DFT results

1. Pb7Se4Te3 (space group Cm, no. 8), P replacing Se (site 2 of 4), substitution level 1/12: hybrid DFT (HSE06) calculated largest spacing between adjacent energy levels near the Fermi level 0.550 eV, calculated HOMO-LUMO energy gap ΔEHL 0.000 eV
2. F6NaRh (001) (space group Fm-3m, no. 225), t_film = 12.5 Å: DFT (LDA) WF 8.0 eV
3. C2N5V2W5 (space group P3m1, no. 156), Mo replacing W (site 4 of 5), with 20% molybdenum: hybrid DFT (HSE06) average DOS within approximately ±0.4 eV of the Fermi level 0.259 states/eV per atom
4. PdPt3Ti4 (space group Fmm2, no. 42): PET-OMAD-S (machine-learned potential) volume 15 Å3/atom
5. AlGaNi14 (space group P4/mmm, no. 123), neutral Ni vacancy (site 5 of 5), 32-atom host supercell: DFT-PBEsol average DOS within approximately ±0.4 eV of the Fermi level 1.362 states/eV per atom, spin polarisation of the electronic states near the Fermi level -38.85 %, net μ_spin per cell 10.47 μ_B, max. atomic spin moment ms 0.543 μ_B
6. Al5Mo (space group P6_322, no. 182): MS1 average DOS within approximately ±0.4 eV of the Fermi level 0.196 states/eV per atom
7. Br4F2NbRb2 (110) (space group C2/m, no. 12), t_film = 11.9 Å: DFT (r2SCAN) (remark: doubtful: a missing or small moment may come from starting with too little spin, or none) WF 4.2 eV
8. L12 InPt3 (111), t_film = 9.2 Å: DFT (r2SCAN) surface formation energy 1.4 J m-2